glaserite-type K₁.₅Na₀.₅MoO₄ (space group P3̄m1) | HSE | formation energy from the elements: -2.1 eV per atom
ThNiS₂ (space group P3m1) | r²SCAN | formation energy from the elements: -1.5 eV per atom